DFT results

| formula | space group | case | functional | remark | calculated E_gap [eV] | experimental value |
|---|---|---|---|---|---|---|
| Co2Pt3Ni2 | I4mm | - | HSE06 | doubtful: the cell isn't fully relaxed | 0.00 | - |
| tetragonal CaSrSb | I4/mmm | - | r²SCAN0 | - | 1.34 | - |
| Hf2PtS4Te2 | P3m1 | - | HSE06+D3(BJ) | - | 0.00 | - |
| Y2Cu2S | P-6m2 | - | LDA | - | 0.00 | - |
| monoclinic Ge₂H₄O₂SSe | Pc | P = 2 GPa | RS-DDH | - | 3.90 | - |
| rhombohedral In₂LaNaI₆ | R3 | - | RS-DDH | - | 3.46 | - |
| Sc4AlN5 | I4/m | - | HSE06 | - | 1.31 | - |
| CaPb3Ge2O8 | C2 | -1% uniaxial strain along [010] | DD-r²SCANH | - | 4.84 | - |
| trigonal Al₂CdGeO₆ | P3̄m1 | fixed ZnAl₂GeO₆ cell | HSE06+D3(BJ) | - | 0.78 | - |
| GeTe2 | P63mc | - | v2-sregTM | - | 0.00 | GeTe2 (phase not stated): optical gap 0.81 eV (film, annealed at 160 °C, partly crystallised, Tauc plot) |
| orthorhombic BiSn₂SbSe₅ | Cmc2₁ | - | r2SCAN | - | 0.18 | - |
| Ti2Co3Ni2Al3 | P4mm | - | MS0 | - | 0.00 | - |
| rhombohedral Pd₈Zr₃La₃ | R3 | fixed La₃Y₃Pd₈ cell | HSE06 | - | 0.00 | - |
| hexagonal Mg₂NCl | P6̄m2 | - | PBEsol | - | 0.00 | - |
| tetragonal Y₂SiCrO₈ | I4̄ | fixed Y₂SiMoO₈ cell | HSE06 | - | 2.20 | - |
| rhombohedral ZnPbSSe | R3m | P = 2 GPa | HSE06 | - | 0.86 | - |